{"compound": "MgBr₂ (magnesium dibromide)", "space_group": "P6₃mc", "system": "keeping the MgCl₂ lattice", "method": "HSE06+D3(BJ)", "calculated VBM–CBM gap [eV]": 6.13, "measured": "unstrained MgBr2 (P-3m1): band gap = 8.2 eV"}
{"compound": "L12 Rh₃Ti", "system": "uniaxial ε_[111] = +3%, ε⊥ = 0", "method": "BEEF-vdW", "remark": "without LO-TO splitting", "highest optical phonon frequency at Γ [cm^-1]": 215}
{"compound": "Nb-Fe-In compound NbFe₂In", "space_group": "Fm-3m", "method": "OFR2", "volume per atom [A^3/atom]": 13.9}
{"compound": "AgTeF6", "space_group": "Fm-3m", "method": "PET-MAD-S 1.6 (machine-learned potential)", "volume per atom [A^3/atom]": 20.1}
{"compound": "ScZrPd4Ga2", "space_group": "P-6m2", "method": "r2SCAN", "ΔHf [eV atom⁻¹]": -0.83}
{"compound": "Ta3Cr5", "space_group": "P4/mmm", "method": "r2SCAN", "lowest q = 0 optical phonon frequency ν_opt (minus sign if imaginary) [cm^-1]": 58.90}
{"compound": "NaLiSrBr₄ (sodium lithium strontium bromide)", "space_group": "Cm", "method": "PET-OMAD-S (machine-learned potential)", "Debye temperature derived from elastic moduli [K]": 127.0}
{"compound": "La-Pt-Al compound La₂PtAl", "space_group": "Amm2", "method": "HSE06", "calculated VBM–CBM gap [eV]": 0.00}
{"compound": "Hf2Ge", "space_group": "I4/mcm", "system": "-1% uniaxial strain along [110]", "method": "r2SCAN", "volume per atom [A^3/atom]": 19.1}
{"compound": "CuI₂Li₄N", "space_group": "Immm", "method": "r2SCAN", "remark": "without LO-TO splitting", "highest optical phonon frequency at Γ [cm^-1]": 611}
{"compound": "Zn3CdO2SeS", "space_group": "P1", "method": "HSE06", "calculated VBM–CBM gap [eV]": 1.81}
{"compound": "ZrP (zirconium monophosphide)", "space_group": "Fm-3m", "method": "rSCAN", "calculated VBM–CBM gap [eV]": 0.00}